Calculated properties

Formula & Symmetry & Case & Functional & Remark & Result \\
\hline
cubic Y2O3 & Ia-3 & Sc on Y's site, charge 0, on the Y site with 6 O at 2.28 Å, atom: Y with 6 O at 2.24 to 2.34 Å, 4.0 Å from the defect & r²SCAN ΔSCF & such values missed their lab check, which had only other elements & Y 3d XPS chemical shift vs. the equivalent site in the defect-free crystal 0.01 eV; Y 3d core-level binding energy shift relative to the average over Y sites in the perfect crystal -0.02 eV; initial-state contribution to the Y 3d core-level shift relative to the same site in the perfect crystal 0.02 eV; final-state contribution to the Y 3d core-level shift relative to the same site in the perfect crystal -0.01 eV \\
C2H5-precovered Ru(0001) (4.9 C2H5 per nm²) with adsorbed COOH & - & slab cell with a surface area of 1.02 nm² & r²SCAN+rVV10//rev-vdW-DF2 & the same calculation in rev-vdW-DF2 missed its lab check on clean surfaces; the layer has a lower arrangement that the search missed; the search may have missed a lower arrangement of the layer & formation energy relative to H2O(g), CH4(g) and H2(g) 1.06 eV; ΔΔE_ads vs. clean surface (positive = weaker binding) -0.05 eV \\
amorphous Ga-Zn oxide (Ga:Zn = 5:1) & - & O atom (bonded to 3 Ga; 2.93 Å from the defect) at an O vacancy (charge +2; the missing O was bonded to 3 Ga; nearest metals Ga at 1.9 Å, Ga at 2.2 Å, Ga at 2.3 Å, Ga at 3.0 Å and Ga at 3.5 Å) & r2SCAN meta-GGA & such values missed their lab check; a learned potential made the glass & ¹⁷O NMR quadrupolar coupling parameter C_Q 5.05 MHz; quadrupole asymmetry parameter η 0.68 \\
amorphous 1:1:4 indium-gallium-zinc oxide & - & O atom (bonded to 1 In and 3 Zn; 3.11 Å from the defect) at interstitial H (charge -1; as H on metal; nearest metals Zn at 1.6 Å, Ga at 2.2 Å, Ga at 2.6 Å, Ga at 3.0 Å and Zn at 3.1 Å) & r2SCAN meta-GGA & such values missed their lab check; a learned potential made the glass; usually not the lowest form at this charge; includes a lasting rearrangement of the glass & ¹⁷O NMR quadrupolar coupling parameter C_Q -3.64 MHz; quadrupole asymmetry parameter η 0.28 \\
an O vacancy holding two H in amorphous InGaZnO4 (cooled at 3 K/ps) & - & - & HSE06 (relaxed in HSE06) & a learned potential made the glass; not checked against measurements; in r2SCAN it would probably ionise first at some sites & site-to-site SD of min. single-hop barrier (2 metal-bound H → H2, charge 0) 0.29 eV \\
non-crystalline Ga-Zn oxide of metal composition Ga:Zn = 1:5 & - & Ga atom (bonded to 4 O; 3.29 Å from the defect) at an O vacancy holding two H (charge 0; as two H on metals; the missing O was bonded to 4 Zn; nearest metals Zn at 2.0 Å, Zn at 2.1 Å, Zn at 2.4 Å, Zn at 2.8 Å and Zn at 2.9 Å) & LAK on r²SCAN geometries & such values missed their lab check; a learned potential made the glass; includes a lasting rearrangement of the glass & ⁷¹Ga quadrupolar coupling constant C_Q -17.7 MHz \\
bixbyite diindium trioxide & - & (Mg_{In}–Mg_{In}) defect complex, charge -1, spin 1/2, on the In site with 6 O at a mean 2.18 Å and the In site with 6 O at a mean 2.19 Å, about C1 symmetry, nucleus: O with 2 Mg at 2.10 to 2.26 Å and 1 In at 2.27 Å, with the most spin & HSE06 hybrid DFT & this charge is never the stable one & smallest-magnitude principal value of the ¹⁷O hyperfine tensor 73.5 MHz; ¹⁷O HFC principal value A_ii (second largest in magnitude) 76.6 MHz; ¹⁷O A-tensor eigenvalue of largest magnitude -286 MHz; core-polarisation term of the isotropic ¹⁷O HFCC 103 MHz \\
amorphous Al2O3 on amorphous SiO2 & - & O atom (bonded to 3 Al at 1.76 to 1.81 Å; 3.2 Å from the defect's centre; 0.3 Å into the amorphous Al2O3 from the interface) at interstitial H (charge +1; 1.5 Å into the amorphous SiO2 from the interface) in a stack & PBEsol ΔSCF on HSE06 geometries & atoms' shifts narrowly missed their lab check; one small model of the interface; includes a wider rearrangement of the stack; not converged with the cell's size & ΔBE(O 1s) vs. the interior mean of defect-free amorphous Al2O3 1.09 eV; initial-state contribution to the O 1s core-level shift relative to the mean line position inside defect-free amorphous Al2O3 0.82 eV \\
TiO2 in the amorphous state & - & reaction Ti-O + HCl → Ti-Cl + H-O of one molecule with one Ti-O bond, one representative bond, d(Ti–O) = 1.92 Å, forming ∠Ti–O–Ti = 102° and 160°, attacked Ti bound to 6 O, leaving O to 3 Ti & PBE0-D3(BJ) on r²SCAN+rVV10 geometries & a learned potential made the glass & theoretical E_g(Γ) before the molecule arrives 4.96 eV \\
amorphous In-Ga-Zn oxide (In:Ga:Zn = 2:1:2) & - & O atom (bonded to 3 In; 3.61 Å from the defect) at an O vacancy (charge +2; the missing O was bonded to 2 In, 1 Ga and 1 Zn; nearest metals Ga at 1.6 Å, Zn at 2.1 Å, In at 2.6 Å, In at 2.8 Å and Zn at 3.4 Å) & HSE06 on r²SCAN geometries & such values missed their lab check; a learned potential made the glass & ¹⁷O NMR quadrupolar coupling parameter C_Q 4.03 MHz \\
orthorhombic Hf0.5Zr0.5O2 between W(001) electrodes & - & O atom (bonded to 2 Hf at 2.12 to 2.26 Å and 2 Zr at 2.17 to 2.23 Å; 3.6 Å from the defect's centre; 4.1 Å into the orthorhombic Hf0.5Zr0.5O2 from the electrode's outer plane that the polarization points towards) at interstitial H (1.4 Å outside the electrode's outer plane that the polarization points towards) in a stack & r2SCAN meta-GGA & one small model of the interface & q_Bader(O) in the ground state -1.38 e; number of electrons gained by the core-ionized atom in bands within ~1 eV of E_F 0.00 \\
gaseous Bi(OMe)3 & - & name: trimethoxobismuth & G0W0@ωB97X-D3(BJ)//ωB97X-D3(BJ) & not checked against measurements & binding energy of the occupied level numbered 2 from the HOMO, degenerate sets counted once 10.8 eV; binding energy of the occupied level numbered 3 from the HOMO, degenerate sets counted once 11.1 eV; binding energy of the occupied level numbered 4 from the HOMO, degenerate sets counted once 12.9 eV; binding energy of the occupied level numbered 5 from the HOMO, degenerate sets counted once 14.7 eV; binding energy of the occupied level numbered 6 from the HOMO, degenerate sets counted once 14.8 eV; binding energy of the occupied level numbered 7 from the HOMO, degenerate sets counted once 15.5 eV \\